DFT results

DFT-r2SCAN predicts that N_i at the NiAl(110)/Ru(0001) CSL interface (one solute atom per 0.93 nm², matched at 8:15 surface cells, rotated by 30°, Ru strained by -0.2% and -2.2%) (remark: not checked against measurements; an idealized interface, with no sites tried inside the Ru; the conductor would break within itself first) has an E_seg^FS, interstitial solute from bulk NiAl to the NiAl fracture surface (negative = bound) of -1.77 eV.